{"formula": "SrGe(PO4)2", "sg": "C2/c", "xc": "r2SCAN", "magnetic moment [μB per atom]": 0.00}
{"formula": "Mg2Cd2Te3S", "sg": "C2", "xc": "r2SCAN+rVV10", "density [g/cm³]": 4.60, "energy above competing phases [meV/atom]": 77, "cohesive energy [eV/atom]": 2.97}
{"formula": "orthorhombic intermetallic MgPdAl", "sg": "Imma", "case": "(121) slab", "xc": "r2SCAN", "surface energy [J/m²]": 1.36}
{"formula": "cubic intermetallic ScNi4Au", "sg": "F-43m", "case": "(211) slab", "xc": "r2SCAN", "surface energy [J/m²]": 2.08}
{"formula": "LiNbO3-type ZnSnO3", "xc": "r2SCAN+rVV10", "electron effective mass [electron masses]": 0.23}
{"formula": "tetragonal Sr3Al2O6 (strontium aluminum oxide)", "sg": "I4/mmm", "xc": "r2SCAN", "electrons' distance to the next band at their edge [eV]": 1.79, "holes' least distance to the next band, among the states near their edge [eV]": 0.07, "hole mass in the lightest direction [mₑ]": 0.77, "distance from the holes' edge to the other spin's [eV]": 0.00, "holes' distance to the next band at their edge [eV]": 0.11}
{"formula": "Ga24Ge5O46(CO2)", "sg": "P2/m", "xc": "r2SCANh", "formation energy [eV per atom]": -1.96}
{"formula": "ZnGeO3", "sg": "Pnma", "case": "In on Ge's site", "xc": "r2SCAN, against HSE06's band edges", "defect's acceptor level, above the valence-band top [eV]": 0.76, "defect's deepest level, from the nearer band edge [eV]": 0.76}
{"formula": "tetragonal intermetallic AgAl2", "sg": "I4/mcm", "case": "(112) slab", "xc": "r2SCAN", "surface energy [J/m²]": 0.70}
{"formula": "tetragonal LiMg2GaS4 (lithium magnesium gallium sulfide)", "sg": "I-42m", "xc": "r2SCAN+rVV10", "volume [Å³ per atom]": 21.2}
{"formula": "tetragonal RbNa2SbSe4", "sg": "I-42m", "case": "(301) slab", "xc": "r2SCAN", "remark": "perhaps lowered by a distortion", "surface energy [J/m²]": 0.28}
{"formula": "tetragonal AuSn5Se4 (gold tin selenide)", "sg": "I4/mmm", "xc": "r2SCAN+rVV10", "shear modulus [GPa]": 25, "Young's modulus [GPa]": 66}
{"formula": "rhombohedral CaZr4Se8 (calcium zirconium selenide)", "sg": "R-3m", "xc": "r2SCAN", "magnetic moment [μB per atom]": 0.00}
{"formula": "orthorhombic InGa2N3 (indium gallium nitride)", "sg": "Cmc21", "xc": "HSE06+D3", "calculated band gap [eV]": 2.33}
{"formula": "CsTaWO6", "sg": "Imma", "xc": "r2SCAN", "bulk modulus [GPa]": 133}
{"formula": "monoclinic Sc4V23FeGe24 (scandium vanadium iron germanide)", "sg": "C2", "case": "(010) slab", "xc": "PBEsol", "surface energy [J/m²]": 1.79}
{"formula": "monoclinic Sc2WC2 (scandium tungsten carbide)", "sg": "C2/c", "case": "face: (1 0 -1), rich: C", "xc": "r2SCAN", "surface energy of the lowest termination of (10−1) at the C-rich limit [J/m²]": 1.82, "work function of the lowest termination of (10−1) at the C-rich limit [eV]": 3.52}
{"formula": "GaGeTe", "sg": "P-3m1", "xc": "HSE06+D3", "volume [Å³ per atom]": 28.3}
{"formula": "triclinic CaSi2O5", "case": "F_i defect", "xc": "r2SCAN, against HSE06's band edges", "defect's deepest level, from the nearer band edge [eV]": 2.29, "defect's acceptor level, above the valence-band top [eV]": 2.29}
{"formula": "cubic CaIn5O8 (calcium indium oxide)", "sg": "F-43m", "xc": "r2SCAN", "formation energy [eV per atom]": -1.96}
{"formula": "tetragonal Hf3Te (hafnium telluride)", "sg": "I-4", "xc": "r2SCAN", "magnetic moment [μB per atom]": 0.00}
{"formula": "orthorhombic MgSnAsP", "sg": "I212121", "case": "Al_i defect", "xc": "r2SCAN+rVV10, against HSE06's band edges", "defect's donor level, below the conduction-band bottom [eV]": 0.39, "defect's acceptor level, above the valence-band top [eV]": 1.64, "defect's deepest level, from the nearer band edge [eV]": 0.58}
{"formula": "tetragonal intermetallic W8Cr", "sg": "I4/mmm", "xc": "PBEsol", "shear modulus [GPa]": 152, "Young's modulus [GPa]": 392}
{"formula": "orthorhombic ZnGaAlO4 (zinc gallium aluminum oxide)", "sg": "Imma", "xc": "derived from a search for surface states (r2SCAN)", "remark": "may differ on a face or cut of like energy", "share of the crystal's semilocal gap that the face keeps [%]": 79}